DFT results

At the r2SCAN meta-GGA level, IrAuZn₂ (space group No. 123) shows an imaginary part of the dielectric constant due to interband transitions at 0.5 eV of 61, an imaginary part of the dielectric constant due to interband transitions at 0.75 eV of 36, an imaginary part of the dielectric constant due to interband transitions at 1 eV of 25, an imaginary part of the dielectric constant due to interband transitions at 1.25 eV of 18, an imaginary part of the dielectric constant due to interband transitions at 1.5 eV of 17 and an imaginary part of the dielectric constant due to interband transitions at 2 eV of 18.
At the r²SCAN+rVV10 level, LiPbAs (space group No. 166) shows a cell volume per atom of 24.1 Å³ per atom.
At the r2SCAN meta-GGA level, La₁₀Sn₃Sb₃ (space group No. 189) shows a maximum ρλ over the transport axes of 55.4 ×10⁻¹⁶ Ω m² and a current spin polarization of 69 %.
According to r2SCAN meta-GGA, WMoB₂ (space group No. 119) has a Bader volume averaged over W sites of 12.8 Å3, a Bader volume averaged over Mo sites of 12.5 Å3 and a Bader volume averaged over B sites of 8.0 Å3.